DFT results

Mg4In4Ga intermetallic in I4/mmm; DFT (r2SCAN); mean Bader charge (Mg) 1.07 e; mean Bader charge (In) -0.90 e; mean Bader charge (Ga) -0.67 e
C2H8N2O3Pt in P212121; r2SCAN+rVV10; mean Bader charge (N) -1.12 e; mean Bader charge (H) 0.36 e; mean Bader charge (Pt) 0.77 e; mean Bader charge (C) 1.10 e; mean Bader charge (O) -1.19 e
CuMgGe2O6 in C2/c; r2SCAN+U; mean Bader charge (Cu) 1.31 e; mean Bader charge (Mg) 1.77 e; mean Bader charge (Ge) 2.46 e; mean Bader charge (O) -1.33 e
ZrTi2NiIr2Al3 in Amm2; DFT (r2SCAN); mean Bader charge (Zr) 1.57 e; mean Bader charge (Ti) 1.47 e; mean Bader charge (Ni) -3.05 e; mean Bader charge (Ir) -2.92 e; mean Bader charge (Al) 1.46 e
iron nickel germanide (FeNi9Ge2) in P4/mmm; DFT (r2SCAN); mean Bader charge (Fe) 0.55 e; mean Bader charge (Ni) -0.10 e; mean Bader charge (Ge) 0.19 e
Rb2TeCl2F4 in I4/mmm; r2SCAN+rVV10; mean Bader charge (Rb) 0.91 e; mean Bader charge (Te) 2.47 e; mean Bader charge (Cl) -0.63 e; mean Bader charge (F) -0.76 e
rubidium praseodymium neodymium oxide (Rb3Pr2NdO6) in C2/m; DFT (r2SCAN); mean Bader charge (Rb) 0.80 e; mean Bader charge (Pr) 2.12 e; mean Bader charge (Nd) 2.11 e; mean Bader charge (O) -1.46 e
Rb2CuVCl6 in P-3m1; r2SCAN+U+rVV10; mean Bader charge (Rb) 0.88 e; mean Bader charge (Cu) 0.73 e; mean Bader charge (V) 1.73 e; mean Bader charge (Cl) -0.70 e
CaGeS2 in Pmn21; DFT (r2SCAN); mean Bader charge (Ca) 1.51 e; mean Bader charge (Ge) 0.88 e; mean Bader charge (S) -1.19 e
Y2CoIr3Si4 in P-4m2; DFT (r2SCAN); mean Bader charge (Y) 1.81 e; mean Bader charge (Co) -0.30 e; mean Bader charge (Ir) -2.40 e; mean Bader charge (Si) 0.97 e
La8Rh3Ir intermetallic in Cm; DFT (r2SCAN); mean Bader charge (La) 0.88 e; mean Bader charge (Rh) -1.70 e; mean Bader charge (Ir) -1.97 e
lanthanum indium bromide (La5In3Br) in P63/mcm; DFT (r2SCAN); mean Bader charge (La) 1.20 e; mean Bader charge (In) -1.70 e; mean Bader charge (Br) -0.90 e
SrMgCuZn2 intermetallic in Imm2; DFT (r2SCAN); mean Bader charge (Sr) 1.34 e; mean Bader charge (Mg) 1.37 e; mean Bader charge (Cu) -1.14 e; mean Bader charge (Zn) -0.78 e
antiperovskite Y3SnC; DFT (r2SCAN); mean Bader charge (Y) 1.57 e; mean Bader charge (Sn) -2.31 e; mean Bader charge (C) -2.40 e
ReBrCl3 in C2/m; r2SCAN+rVV10; mean Bader charge (Re) 1.58 e; mean Bader charge (Br) -0.31 e; mean Bader charge (Cl) -0.42 e
FrZn4P3 in P4/mmm; DFT (r2SCAN); mean Bader charge (Fr) 0.78 e; mean Bader charge (Zn) 0.65 e; mean Bader charge (P) -1.13 e
molybdenum tetrafluoride oxide (MoOF4) in P21/c; r2SCAN+rVV10; mean Bader charge (Mo) 3.04 e; mean Bader charge (O) -0.66 e; mean Bader charge (F) -0.60 e
AgZr(BO3)2 in C2/c; DFT (r2SCAN); mean Bader charge (Ag) 1.06 e; mean Bader charge (Zr) 2.76 e; mean Bader charge (B) 2.42 e; mean Bader charge (O) -1.44 e
Ca2CuTcO6 in P21/c; r2SCAN+U; mean Bader charge (Ca) 1.61 e; mean Bader charge (Cu) 1.21 e; mean Bader charge (Tc) 2.52 e; mean Bader charge (O) -1.16 e
copper titanium telluride (CuTiTe2) in P21/m; DFT (r2SCAN); mean Bader charge (Cu) 0.15 e; mean Bader charge (Ti) 1.40 e; mean Bader charge (Te) -0.77 e
Sc2Zn6Sn3 intermetallic in P-62m; DFT (r2SCAN); mean Bader charge (Sc) 1.48 e; mean Bader charge (Zn) -0.03 e; mean Bader charge (Sn) -0.92 e
cesium tantalum nickel selenide (Cs2TaNiSe4) in C2/c; r2SCAN+rVV10; mean Bader charge (Cs) 0.81 e; mean Bader charge (Ni) 0.38 e; mean Bader charge (Ta) 1.72 e; mean Bader charge (Se) -0.93 e
calcium nickel platinum oxide (CaNiPtO4) in Imma; r2SCAN+U; mean Bader charge (Ca) 1.58 e; mean Bader charge (Ni) 1.31 e; mean Bader charge (Pt) 1.56 e; mean Bader charge (O) -1.11 e
Ca9B2C4Cl8 in Cmcm; DFT (r2SCAN); mean Bader charge (Ca) 1.51 e; mean Bader charge (B) 1.61 e; mean Bader charge (C) -2.50 e; mean Bader charge (Cl) -0.85 e